Simulation summary

[HSE] YHgBr3 (yttrium mercury bromide) in P-3, no. 147: theoretical smallest valence-to-conduction band separation at the same k-point = 1.78 eV
[r2SCAN+U] MnBeSiO4 in Cc, no. 9: maximum local magnetic moment = 4.14 μ_B, μ0M = 0.00 T, energy gain of the FM state over the most stable alternative spin configuration = -3.3 meV per magnetic atom
[GGA-PBE] Ni4BeAs (nickel beryllium arsenide) in P21/m, no. 11: ΔHf = -0.25 eV atom⁻¹
[GGA-PBE] Hf2CaN2Se2 in R-3m, no. 166: mass per unit volume = 7.82 g/cm3, crystal binding energy relative to isolated atoms = 6.00 eV atom⁻¹
[HSE] LiZnHB2O5 in P1: ΔHf = -2.08 eV atom⁻¹
[r²SCAN] LuLiSi2N4 in P21, no. 4: mass per unit volume = 5.52 g/cm3, crystal binding energy relative to isolated atoms = 5.70 eV atom⁻¹
[HSE] Sr3Lu8O15 (strontium lutetium oxide) in Cm, no. 8: V/N = 13.9 Å3/atom
[r2SCAN+U] AcCoO3 in C2/c: ΔHf = -2.54 eV atom⁻¹
[r²SCAN] Fe3Rh5 in P4/mmm: mass per unit volume = 10.62 g/cm3, signed distance to the hull of all other phases (positive above) = 75 meV atom⁻¹, crystal binding energy relative to isolated atoms = 5.25 eV atom⁻¹, electronic density of states at the Fermi level N(EF) = 0.72 per eV per atom
[GGA-PBE] MoBe2C2 (molybdenum beryllium carbide) in P63/mmc, no. 194: V/N = 8.2 Å3/atom
[a test of r2SCAN+U's magnetic order (no splitting calculated)] MnAsO4 in C2/c, no. 15: average altermagnetic spin splitting (HSE06) = 0.000 eV
[r²SCAN] U3ZrN4 (uranium zirconium nitride) in Pm-3m, no. 221: V/N = 13.9 Å3/atom
[an optimally tuned hybrid (PBE-based, with a spin-orbit correction)] BiCaO2Br in I4mm, no. 107: theoretical energy difference ΔEg between the smallest direct and fundamental band gaps using the optimally tuned (OT) hybrid = 0.16 eV
[r²SCAN] Sr2CaUO6 in P21/c: V/N = 15.2 Å3/atom
[r²SCAN] LiScBeP2 (lithium scandium beryllium phosphide) in P3m1, no. 156: ΔHf = -0.98 eV atom⁻¹
[HSE] SnTlSbSe3 in C2/m, no. 12: theoretical smallest valence-to-conduction band separation at the same k-point = 0.71 eV
[r²SCAN] ilmenite-type TaLiO3 in R-3, no. 148: magnetic moment per atom = 0.00 μB/atom
[r²SCAN] Ce4Co3Ir7B4 in R-3m: V/N = 14.4 Å3/atom
[r²SCAN] Mg-Ni-Ga compound Mg2Ni3Ga in P63/mmc, no. 194: V/N = 13.5 Å3/atom
[GGA-PBE] Fe2As in P-62m: ΔHf = -0.06 eV atom⁻¹
[r²SCAN] Cu4La5P4O4Cl2 in I4/mmm, no. 139: mass per unit volume = 5.94 g/cm3, signed distance to the hull of all other phases (positive above) = 2 meV atom⁻¹, crystal binding energy relative to isolated atoms = 5.48 eV atom⁻¹, electronic density of states at the Fermi level N(EF) = 0.22 per eV per atom
[GGA-PBE] Na4EuSi2Se6 in C2: magnetic moment per atom = 0.54 μB/atom
[r2SCAN+rVV10] Rb5OI2Br in P4mm: theoretical Eg = 1.00 eV
[r2SCAN+U] CoF4 in Fdd2: V/N = 11.7 Å3/atom